Calculations on electrons in Na2ZnAlF7 [Imma] with HSE06 + spin-orbit coupling yield a thermopower S with 1e+18 carriers/cm³ at 600 K of -506 uV/K, a thermopower S with 1e+19 carriers/cm³ at 600 K of -310 uV/K and a thermopower S with 1e+20 carriers/cm³ at 600 K of -133 uV/K.